Computed values

At the DFT (r2SCAN) level, trigonal LiCu2Si3P3S3(0001) (#157) (remark: may be polar) shows a surface formation energy of 0.7 J/m2.
According to DFT (r2SCAN), orthorhombic MgTi2NbN4(100) (#65) has a surface formation energy of 1.3 J/m2.
At the r2SCAN+rVV10 level, orthorhombic BeCd2ZnAs8(113) (#21) (remark: may be polar) shows a surface formation energy of 0.7 J/m2.
At the DFT-PBEsol level, rhombohedral PdScO2(01-12) (#166) shows a surface formation energy of 0.8 J/m2.
At the DFT-PBEsol level, the (110) surface of Pd4H3 (Cmmm) shows a surface formation energy of 1.0 J/m2.
At the DFT (r2SCAN) level, hexagonal GdTa3O6(11-20) (#182) shows a surface formation energy of 1.8 J/m2.
According to DFT-PBEsol, trigonal Cs7Ag3(10-15) (#164) has a surface formation energy of 0.1 J/m2.
According to DFT (r2SCAN), trigonal ScAlTeO6(10-12) (#163) has a surface formation energy of 1.3 J/m2.
At the r2SCAN+D4 level, the (20-21) surface of α-Zr (P63/mmc) shows a surface formation energy of 1.9 J/m2. When Zr (α (hcp), P63/mmc) is measured, the mean surface energy is 1.9 J/m².
According to DFT (r2SCAN), tetragonal Sm5Ir3(100) (#130) has a surface formation energy of 1.2 J/m2.
At the DFT-PBEsol level, tetragonal Sc6SiN4(001) (#139) shows a surface formation energy of 1.4 J/m2.
According to DFT (r2SCAN), hexagonal LiMoN2(0001) (#194) has a surface formation energy of 1.1 J/m2.
At the DFT (r2SCAN) level, monoclinic Ca4LaBiTa2O12(100) (#4) shows a surface formation energy of 1.0 J/m2.
At the DFT (r2SCAN) level, orthorhombic Sn4O7F(013) (#44) shows a surface formation energy of 0.7 J/m2.
At the DFT (r2SCAN) level, orthorhombic Ni2Pt(011) (#71) shows a surface formation energy of 2.0 J/m2.
According to r2SCAN+rVV10, orthorhombic CsZnInAs2(010) (#62) has a surface formation energy of 0.5 J/m2.
According to DFT (r2SCAN), the (11-23) surface of BaNi9P5 (P63/mmc) (no spin) has a surface formation energy of 1.5 J/m2.
At the DFT (r2SCAN) level, orthorhombic NbTcB3(131) (#63) shows a surface formation energy of 2.4 J/m2.
At the DFT (r2SCAN) level, tetragonal Ta(001) (#136) shows a surface formation energy of 2.8 J/m2. In experiments on Ta (bcc, Im-3m), the mean surface energy is 2.9 J/m² (best value, extrapolated to 0 K).
According to DFT (r2SCAN), monoclinic ZnSnO2(100) (#14) has a surface formation energy of 0.1 J/m2.
At the DFT (r2SCAN) level, tetragonal Li3Mg4Ti2Nb3Ag6Sn2(001) (#123) (alternative termination) shows a surface formation energy of 0.9 J/m2.
According to DFT-PBEsol, cubic ZrNb2W(110) (#225) has a surface formation energy of 2.2 J/m2.
At the DFT (r2SCAN) level, tetragonal Pt2BiS(101) (#129) shows a surface formation energy of 0.2 J/m2.
At the r2SCAN+rVV10 level, rhombohedral GePH(10-17) (#160) (remark: may be polar) shows a surface formation energy of 0.6 J/m2.
At the DFT (r2SCAN) level, monoclinic CaCO3(10-1) (#9) shows a surface formation energy of 0.8 J/m2. In the lab, CaCO3 (R-3c) shows a surface energy of 0.23 J/m² (single crystal, 298 K).
According to r2SCAN+rVV10, trigonal ordered Ge0.5Si0.5N(0001) (#156) (remark: may be polar) has a surface formation energy of 0.3 J/m2.
At the r2SCAN+rVV10 level, monoclinic TiWO4(100) (#12) shows a surface formation energy of 1.5 J/m2.
According to r2SCAN+rVV10, trigonal Tl2W3Te7I6(2-1-11) (#157) (remark: may be polar) has a surface formation energy of 0.2 J/m2.
According to DFT (r2SCAN), monoclinic Cu2HfSe3(10-1) (#12) has a surface formation energy of 0.3 J/m2.
At the DFT (r2SCAN) level, cubic PbTh7O16(111) (#225) shows a surface formation energy of 0.9 J/m2.
At the DFT (r2SCAN) level, hexagonal BaPd5(10-10) (#191) shows a surface formation energy of 1.3 J/m2.
At the r2SCAN+rVV10 level, orthorhombic Mg3Ga2Sb2TeSe2(152) (#44) shows a surface formation energy of 0.6 J/m2.